Calculated properties

1. yttrium aluminum indium nitride YAlInN3 in #156, (11-20) slab, 9.7 Å film: r2SCAN0 electron affinity χ 2.40 eV